compound, space group, system, method, result
ScInGa2O6, P-3m1, "(10-10) facet, t_film = 5.7 Å", GGA-PBEsol, E_vac − E_VBM 6.7 eV
MgCdTe2, P3m1, -, LDA, calculated direct band gap 1.159 eV
anti-CdI2-type CTa2, -, "(11-20) facet, t_film = 7.7 Å", GGA-PBEsol, E_surf 3.8 J/m2
RuCoSi2, P21, "(001) surface, 9.1 Å film", GGA-PBEsol, E_surf 2.1 J/m2